DFT results

[rev-vdW-DF2] SiClF2/HfSi(210) (Si termination, lattice parameters b < c < a): closest Si(ads)–Hf(surf) contact = 2.61 Å, closest F(ads)–Hf(surf) contact = 2.38 Å, closest Cl(ads)–Hf(surf) contact = 2.65 Å, max. F-Si bond length (adsorbate) = 1.73 Å, silicon–chlorine bond length in the adsorbate = 2.31 Å